LDA on r²SCAN+rVV10 geometries gives a shorted parallel-plate capacitor made of (0001)-oriented WZ Al0.67Sc0.33N and (111)-oriented, titanium-terminated TiN electrodes (8 cation planes thick, ordered alloy with zigzag chains of the rarer cation, rock-salt TiN strained to fit the film, abrupt single-domain model, polarized from bottom to top, with one added H atom in the bottom electrode, one per 55 Å², neutral cell) (remark: not checked against measurements; the electrode is strained by up to 5.6%) an energy to add one H relative to H2 at 0 K, uncorrected of 2.33 eV.
rev-vdW-DF2 gives O on N's site beside O on N's site in free-standing monolayer h-BN a stable charge state at midgap Fermi level of 0.00 e.
G0W0@ωB97X-D3(BJ)//ωB97X-D3(BJ) predicts that gaseous Cu(hfac)2 (name: bis(hexafluoroacetylacetonato)copper) (remark: not checked against measurements) has a negative of the energy of occupied level 25 relative to vacuum, counted from the highest, degenerate levels grouped of 16.1 eV, a negative of the energy of occupied level 26 relative to vacuum, counted from the highest, degenerate levels grouped of 16.2 eV, a negative of the energy of occupied level 27 relative to vacuum, counted from the highest, degenerate levels grouped of 16.4 eV, a negative of the energy of occupied level 28 relative to vacuum, counted from the highest, degenerate levels grouped of 16.4 eV, a negative of the energy of occupied level 29 relative to vacuum, counted from the highest, degenerate levels grouped of 16.5 eV and a negative of the energy of occupied level 30 relative to vacuum, counted from the highest, degenerate levels grouped of 16.9 eV.
HISS gives an As vacancy with added F near the interface of Al2O3 on cation-terminated In0.5Ga0.5As(001) (d = 4.9 Å into In0.5Ga0.5As, measured from interface 1 (Al2O3 on the upper, cation-terminated (001) face of In0.5Ga0.5As)) (remark: one site in one model; includes a wider rearrangement of the stack; not checked against measurements) an E_bind of F (isolated-atom reference, positive = stable against loss of the atom), same charge +2 with and without the atom of 5.74 eV, an E_bind of F (isolated-atom reference, positive = stable against loss of the atom), same charge +1 with and without the atom of 4.47 eV, an E_bind of F (isolated-atom reference, positive = stable against loss of the atom), same charge 0 with and without the atom of 5.07 eV, an energy released on binding a free F atom when EF lies at the top of the In0.5Ga0.5As valence band of 5.34 eV, a fluorine binding energy referenced to the isolated atom (Fermi energy at the center of the In0.5Ga0.5As bandgap, positive if favorable) of 4.92 eV and a binding energy with respect to free atomic fluorine for a Fermi level at the In0.5Ga0.5As conduction-band edge (positive means favourable) of 4.83 eV.
RPBE-D3//r²SCAN+rVV10 predicts that CoCp(CO)2 adsorbed on Ge(100)-(2×1), with one OH and one H on each dimer, and every OH on the same side of the row (coverage 0.78 per nm², reacted: CoC7H6O3 (with OH from the surface, on Ge)) (remark: not checked against measurements; other products may be lower) has a reactive adsorption energy from the gas (negative if exothermic) of -0.69 eV.
r²SCAN+rVV10 predicts that the band of the antisymmetric N-H stretch of NH2 bonded to Hf and N (one mode per cell) at the reacting site after the step N-HfCl3* + N2H4 → N-HfCl2(NHNH2)* + HCl (earlier: HfCl4 binds at N-H and loses Cl as HCl) on β-Si3N4(0001) (NH2: 6.0 nm⁻², NH: 6.0 nm⁻²) (slab model with a cell area of 1.5 nm²) (remark: not checked against measurements; the product may have lower forms) has an infrared intensity per cell for polarization perpendicular to the surface of 5.9 km/mol.
r²SCAN+rVV10 gives the band of the C-O stretch of O bonded to C and Cu (one mode per cell) at the reacting site after the step Cu(acac)2 → Cu(acac)* + acac* on pristine Ru(0001) (slab model with a cell area of 1.0 nm²) (remark: the product may have lower forms) an average interatomic distance in the bonds that stretch of 1.262 Å, a bond-projected interatomic force constant in Cartesian coordinates of 44.1 eV/Å² and a participation of the named motion in the band of 67 %.
transition-state theory on rev-vdW-DF2//r²SCAN+rVV10 gives the reaction O-InCl2* + H2O → O-InCl(OH)* + HCl (co-reactant's ligand exchange; following O-H* + InCl3 → O-InCl2* + HCl; the grafted In is bonded to one O and two OH of the surface) on hydroxylated (010) surface of β-Ga2O3 with terminal and bridging OH densities of 5.8 and 5.8 nm⁻², respectively (1.37 nm² simulation cell) (remark: r2SCAN+rVV10 missed its lab check on barriers; the barrier may be largely the molecule's release from another site; the products lie above the transition state) a log10 of the rate coefficient in s⁻¹ for crossing the barrier out of the adsorbed state at 300 °C of 4.9 and a log10 of the rate coefficient in s⁻¹ for crossing the barrier out of the adsorbed state at 400 °C of 6.1.
DFT-r2SCAN predicts that an O atom (bonded to 3 In and 1 Zn; 2.57 Å from the defect) at interstitial H (charge -1; as H on metal; nearest metals In at 1.9 Å, In at 2.0 Å, Zn at 2.5 Å, In at 3.0 Å and In at 3.6 Å) in amorphous In-Ga-Zn oxide (In:Ga:Zn = 10:1:1) (remark: such values missed their lab check; a learned potential made the glass; usually not the lowest form at this charge) has a ¹⁷O quadrupolar coupling constant C_Q of -3.45 MHz and an asymmetry parameter η of the electric field gradient tensor of 0.89.
CCSD(T) with a fixed core hole on r²SCAN+rVV10 geometries predicts that an O atom (bonded to C) of gaseous carbon monoxide (CO) (isolated-molecule calculation) has a XPS chemical shift of O 1s vs. O bonded to 2 H in H2O(g) of 2.77 eV.
DFT-r2SCAN gives interstitial Cl in pentatitanium trisilicide [P6_3/mcm] (Cl absorbed from Cl2 gas into its preferred site, coordinated to 6 Ti) (remark: not checked against measurements) an E_sol (no ZPE) of -1.75 eV and a solution energy E_sol including zero-point energy of -1.71 eV.
optB88-vdW//rev-vdW-DF2 gives the decomposition CH3OH* → CH3* + OH* at 1.2 PhEt nm⁻² precoverage on Mo(321) (1.67 nm² cell, PhEt: ethylbenzene) (remark: not checked against measurements) a reaction energy relative to isolated adsorbed species, without coadsorbate interactions of -2.38 eV.
binary-encounter-Bethe (BEB) theory on G0W0 levels//ωB97X-D3(BJ) gives gaseous Ge(OH)4 (name: tetrahydroxygermane) (remark: this method missed its lab check) a maximum total EI cross section of 10.6 Å².
r²SCAN+rVV10 gives the (0001) surface of α-quartz SiO2 at 9.7 F nm⁻², after substitution of 2.8 O nm⁻² by 2 F apiece (in-plane supercell area: 1.44 nm2) a Q_Bader (mean, before modification) of surface Si that ends up bonded to 1 added F of 3.37 e, a mean QTAIM (Bader) atomic charge of surface Si in the modified surface, 1 added F attached of 3.39 e, an avg. Si-O back bond length, surface before modification, intact bonds, surface Si with 1 added F of 1.610 Å and a dbb(Si–O), mean over intact back bonds, after modification, surface Si bonded to 1 added F of 1.602 Å.
r²SCAN+rVV10 gives AlN(0001) (0.75 ML NH2 and 0.25 ML NH3 filling the Al top sites) + 6.0 HCl adsorbed per nm² (in-plane supercell area: 1.00 nm2) (remark: the polar slab has an unscreened field) a N_broken (back bonds, per cell) of 0.
DFT-HSE06 predicts that a Ta–Sr defect pair (Ta_Hf–Sr_Hf) in monoclinic hafnium(IV) oxide (lowest formation energy configuration for each q) (remark: not checked against measurements) has a relaxation volume of the defect with charge -2, electron chemical potential at the VBM of 11.8 Å^3 and a ΔV_rel (q = -2, EF = EC) of 11.6 Å^3.